Computed values

ordered RuAs1.5P0.5 (space group Pm) by PBEsol => ΔHf -0.47 eV atom⁻¹